Calculated properties

[HSE06] Sc6As5Te in C2/m, monoclinic, point defect Te(As)⁰ (site 1 of 3), 36-atom supercell, elemental reference states (remark: doubtful: it includes the strain energy of another functional's geometry): ΔEf = 0.6 eV
[r2SCAN] Ag3Pd12Ge in P4/mmm, tetragonal, point defect Ge(Pd)⁰ (site 2 of 5), periodic cell with 32 atoms: mean outward displacement of first-shell atoms from the defect site = -0.055 Å, maximum host-atom displacement Δr_max = 0.085 Å
[r2SCAN] NaCl-type cadmium selenide, point defect W(Cd), 1 out of 16: unit cell dimension a = 5.686 Å, volume change per atom = -0.268 %
[PET-OMat-S (machine-learned potential)] Sn2AuCu2Ag in Cmcm, orthorhombic, (010) slab, 18.9 Å thin film: surface formation energy = 0.5 J m⁻²
[r2SCAN] In2ZnPd3 in P4/mmm, tetragonal, (101) slab, 9.0 Å thin film: calculated energy band gap = 0.0 eV
[r2SCAN+rVV10] Mo3S3SeTe2 in Cm, monoclinic, 2D form, 1 layer thick (remark: doubtful): CBM effective mass = 0.68 m_e
[r2SCAN] stannite SnHgCu2S4, point defect Pt(Sn), 1 out of 5: unit cell dimension a = 5.522 Å, unit-cell edge length c = 11.01 Å, doped-site bond distance d_avg, averaged over the 4 nearest neighbours = 2.333 Å, volume change per atom = -1.621 %
[r2SCAN+SOC] L12 Pd3Ti: density of electronic states g(E) within roughly 0.4 eV on either side of the Fermi level = 0.808 states/eV per atom
[r2SCAN] In5AgMg4 in P4/mmm, tetragonal, point defect v(Mg)⁰ (site 1 of 2), periodic cell with 40 atoms: mean outward displacement of first-shell atoms from the defect site = -0.029 Å, maximum host-atom displacement Δr_max = 0.065 Å
[r2SCAN] Zn2AuMg in I4/mmm, tetragonal, (100) slab, 10.1 Å thin film: density of electronic states g(E) within roughly 0.2 eV on either side of the Fermi level = 0.320 states/eV per atom
[HLE17] Ba2Y2O5 in C2/m: hole eff. mass (directional harmonic avg.) = 1.665 m_e
[MACE-MPA-0 (machine-learned potential)] A15 SnV3 in Pm-3n, cubic, point defect Ti(V), 1 out of 24: energy of substitution = -0.5 eV
[HSE06] Pt5GeP in P4/mmm, tetragonal: density of electronic states g(E) within roughly 0.4 eV on either side of the Fermi level = 0.315 states/eV per atom
[PET-OMAD-S (machine-learned potential)] Sr2VN3 in C2/c, (001) surface, 18.3 Å film: surface formation energy = 1.0 J m⁻²
[PET-OMat-S (machine-learned potential)] NaCl-type barium oxide, point defect Zr(Ba), 1 out of 16: energy of substitution = 0.0 eV
[HSE06] Hf3N in P6_322, hexagonal, point defect Ne(i)⁰, 24-atom cell, Hf-rich growth conditions (remark: doubtful: it includes the strain energy of another functional's geometry): ΔEf = 5.3 eV